DFT results

Formula & System & Method & Remark & Result \\
\hline
bare Cu(111) surface & reaction Ru(EtCp)2 → C14H17Ru* + H* (by C-H scission; Ru(EtCp)2 = bis(ethylcyclopentadienyl)ruthenium) at a full inhibitor layer of 1-hexyne (bound by BuCCH → C6H9* + ½ H2; 6.1 per nm²), less one molecule per cell,, in-plane cell area 1.48 nm², pressure of the gas 10 Pa & transition-state theory on r²SCAN+rVV10 & not checked against measurements; the inhibitors move aside, over an unknown barrier; with estimated vibrations & activation energy for reaction out of the adsorbed state from the Arrhenius equation at 250 °C 2.16 eV; log10(ν / s⁻¹) of the reaction out of the adsorbed state at 250 °C 13.9; log10 of the first-order rate constant for reaction of the adsorbed species, in s⁻¹, at 250 °C -7.0; log10 of the backward rate constant (s⁻¹) at 250 °C 5.9; log10 of the reaction probability per impingement at T = 250 °C -19.2 \\
β-Si$_{3}$N$_{4}$(0001) with surface group densities of 6.0 nm⁻² (OH) and 6.0 nm⁻² (NH) & reaction O-H* + MoF6 → O-MoF5* + HF, in-plane cell area 1.50 nm², pressure of the gas 10 Pa & transition-state theory on HSE06-D3(BJ)//r²SCAN+rVV10 & r2SCAN+rVV10 missed its lab check on sticking probabilities; includes a surface proton's move; the slab has a lower form & activation energy for reaction out of the adsorbed state from the Arrhenius equation at 250 °C 1.02 eV; log10 of the first-order rate constant for reaction of the adsorbed species, in s⁻¹, at 250 °C 3.4 \\
bare Ru(0001) surface & reaction HfCp(NMe2)3 → C11H22HfN3* + H* (by C-H scission; HfCp(NMe2)3 = (cyclopentadienyl)tris(dimethylamido)hafnium) at a full inhibitor layer of thiophene (bound by thiophene → C4H4S*; 2.5 per nm²), less one molecule per cell,, in-plane cell area 1.57 nm², pressure of the gas 10 Pa & transition-state theory on optB88-vdW//r²SCAN+rVV10 & not checked against measurements; with estimated vibrations & activation energy for reaction out of the adsorbed state from the Arrhenius equation at 250 °C 0.48 eV; log10 of the first-order rate constant for reaction of the adsorbed species, in s⁻¹, at 250 °C 8.5; log10 of the backward rate constant (s⁻¹) at 250 °C 10.3; log10 of the reaction probability per impingement at T = 250 °C -2.5 \\
a-Al$_{2}$O$_{3}$ with 7.2 F/nm² & reaction [C6H7N]* + MoO2Cl2 → [C6H7N]·MoO2Cl2 at a full inhibitor layer of aniline (bound by aniline → aniline*; 0.9 per nm²), in-plane cell area 1.11 nm², pressure of the gas 10 Pa & transition-state theory on ωB97M-V//r²SCAN+rVV10 & not checked against measurements; one patch of a glass that a learned potential made; the slab has a lower form; with estimated vibrations & activation energy for reaction out of the adsorbed state from the Arrhenius equation at 400 °C 1.51 eV; log10 of the first-order rate constant for reaction of the adsorbed species, in s⁻¹, at 400 °C 1.9; log10 of the backward rate constant (s⁻¹) at 400 °C 12.7; Arrhenius activation energy for product desorption into the gas phase at 400 °C 0.93 eV; log10 of the desorption rate constant of the gaseous product in s⁻¹ at 400 °C 11.3; log10 of the reaction probability per impingement at T = 400 °C -10.1 \\
methylated amorphous SiO$_{2}$ with 2.8 Si-CH$_{3}$/nm² and 1.4 OH/nm² (model of SiOCH) & reaction Ru(tmm)(CO)3 → Ru(tmm)(CO)2* + CO (Ru(tmm)(CO)3 = tricarbonyl(trimethylenemethane)ruthenium) at a full inhibitor layer of (dimethylamino)dimethyl(3,3,3-trifluoropropyl)silane (bound by SiMe2(C2H4CF3)(NMe2) + H* → SiC5H10F3* + C2H7N; 0.7 per nm²), in-plane cell area 1.45 nm², pressure of the gas 10 Pa & transition-state theory on ωB97M-V//r²SCAN+rVV10 & not checked against measurements; one patch of a glass that a learned potential made; the slab may have a lower form; with estimated vibrations & activation energy for reaction out of the adsorbed state from the Arrhenius equation at 250 °C 1.66 eV; log10 of the first-order rate constant for reaction of the adsorbed species, in s⁻¹, at 250 °C -2.9; log10 of the backward rate constant (s⁻¹) at 250 °C 11.7; Arrhenius activation energy for product desorption into the gas phase at 250 °C 0.16 eV; log10 of the desorption rate constant of the gaseous product in s⁻¹ at 250 °C 12.5; log10 of the reaction probability per impingement at T = 250 °C -15.5 \\
bare Mo(110) surface & reaction Mo(NtBu)2(NMe2)2 → Mo(NtBu)2(NMe2)* + NMe2* (Mo(NtBu)2(NMe2)2 = bis(tert-butylimido)bis(dimethylamido)molybdenum) at a full inhibitor layer of trimethoxy(propyl)silane (bound by Si(nPr)(OMe)3 → SiC5H13O2* + CH2O* + ½ H2; 2.0 per nm²), in-plane cell area 1.54 nm², pressure of the gas 10 Pa & transition-state theory on rev-vdW-DF2//r²SCAN+rVV10 & not checked against measurements; the inhibitors move aside, over an unknown barrier; with estimated vibrations & activation energy for reaction out of the adsorbed state from the Arrhenius equation at 250 °C 2.65 eV; log10 of the first-order rate constant for reaction of the adsorbed species, in s⁻¹, at 250 °C -17.0; base-10 logarithm of the per-site forward rate in s⁻¹ at 250 °C, assuming no reverse reaction -26.3 \\
bare W(110) surface & reaction MoOCl4 → MoOCl3* + Cl* at a full inhibitor layer of aniline (bound by aniline → C6H6N* + ½ H2; 2.0 per nm²), in-plane cell area 1.48 nm², pressure of the gas 10 Pa & transition-state theory on rev-vdW-DF2//r²SCAN+rVV10 & not checked against measurements; with estimated vibrations & activation energy for reaction out of the adsorbed state from the Arrhenius equation at 400 °C 0.63 eV; log10 of the first-order rate constant for reaction of the adsorbed species, in s⁻¹, at 400 °C 8.5; log10 of the backward rate constant (s⁻¹) at 400 °C 10.5; base-10 logarithm of the per-site forward rate in s⁻¹ at 400 °C, assuming no reverse reaction 4.1 \\
Si(110) surface with each topmost Si atom capped by one hydrogen atom & reaction aniline → NHPh* + H* (by N-H scission, opening one of the surface's Si-Si bonds), in-plane cell area 1.25 nm², pressure of the gas 10 Pa & transition-state theory on rev-vdW-DF2//r²SCAN+rVV10 & this method missed its lab check on sticking probabilities & activation energy for reaction out of the adsorbed state from the Arrhenius equation at 250 °C 1.38 eV; log10 of the first-order rate constant for reaction of the adsorbed species, in s⁻¹, at 250 °C -1.9; log10 of the backward rate constant (s⁻¹) at 250 °C 2.0; base-10 logarithm of the per-site forward rate in s⁻¹ at 250 °C, assuming no reverse reaction -10.5 \\
amorphous HfO$_{2}$ with 6.7 OH/nm² & reaction [C5H7O2]* + HfCp2Cl2 → Cl* + [C5H7O2]Hf(C5H5)2Cl* (HfCp2Cl2 = dichlorobis(cyclopentadienyl)hafnium) at a full inhibitor layer of acetylacetone (enol) (bound by Hacac + OH* → C5H7O2* + H2O; 3.3 per nm²), in-plane cell area 1.19 nm², pressure of the gas 10 Pa & transition-state theory on optB88-vdW//r²SCAN+rVV10 & not checked against measurements; from a constrained structure, not a true saddle; one patch of a glass that a learned potential made; with estimated vibrations & activation energy for reaction out of the adsorbed state from the Arrhenius equation at 250 °C 2.15 eV; log10 of the first-order rate constant for reaction of the adsorbed species, in s⁻¹, at 250 °C -7.3; log10 of the backward rate constant (s⁻¹) at 250 °C -0.8; base-10 logarithm of the per-site forward rate in s⁻¹ at 250 °C, assuming no reverse reaction -12.9 \\
pristine (100) surface of TiN & reaction MoO2Cl2 → MoO2Cl* + Cl* at a full inhibitor layer of acetylacetone (enol) (bound by Hacac → C5H7O2* + ½ H2; 3.4 per nm²), less one molecule per cell,, in-plane cell area 1.78 nm², pressure of the gas 10 Pa & transition-state theory on r²SCAN+rVV10 & not checked against measurements; from a constrained structure, not a true saddle; its electronic state is in doubt; the adsorbed precursor is ionized, so this holds only at about one per cell; the rate leaves out the wait in a deeper state, so may be far too fast; the top may be a constrained point on the way into the layer; with estimated vibrations & activation energy for reaction out of the adsorbed state from the Arrhenius equation at 400 °C 0.11 eV; log10(ν / s⁻¹) of the reaction out of the adsorbed state at 400 °C 12.2; log10 of the first-order rate constant for reaction of the adsorbed species, in s⁻¹, at 400 °C 11.4 \\
hydroxylated m-ZrO$_{2}$(-111), bridging OH coverage 4.5 nm⁻² & reaction O-H* + HfCl4 → O-HfCl3* + HCl at a full inhibitor layer of trimethoxy(propyl)silane (bound by Si(nPr)(OMe)3 + H* → SiC5H13O2* + CH4O; 2.3 per nm²), in-plane cell area 1.33 nm², pressure of the gas 10 Pa & transition-state theory on rev-vdW-DF2//r²SCAN+rVV10 & not checked against measurements; other bonds change too; with estimated vibrations & activation energy for reaction out of the adsorbed state from the Arrhenius equation at 250 °C 1.26 eV; log10 of the first-order rate constant for reaction of the adsorbed species, in s⁻¹, at 250 °C -0.8; log10 of the backward rate constant (s⁻¹) at 250 °C 11.3; log10 of the reaction probability per impingement at T = 250 °C -15.3 \\
bare Pt(111) surface & reaction Ru(tmm)(CO)3 → Ru(tmm)(CO)2* + CO* (Ru(tmm)(CO)3 = tricarbonyl(trimethylenemethane)ruthenium) at a full inhibitor layer of butanethiol (bound by BuSH → C4H9S* + ½ H2; 5.4 per nm²), in-plane cell area 1.67 nm², pressure of the gas 10 Pa & transition-state theory on optB88-vdW//r²SCAN+rVV10 & not checked against measurements; from a constrained structure, not a true saddle; with estimated vibrations & activation energy for reaction out of the adsorbed state from the Arrhenius equation at 250 °C 3.41 eV; log10 of the first-order rate constant for reaction of the adsorbed species, in s⁻¹, at 250 °C -21.1; log10 of the reaction probability per impingement at T = 250 °C -34.5 \\